First-principles data

- monoclinic Au4ZnCdSi2Se8 (space group Pm, #6): PBEsol energy of mixing ΔE_mix (reference states: Au2CdSiSe4 and Au2ZnSiSe4, both in space group Pmn21) 1.308 meV/atom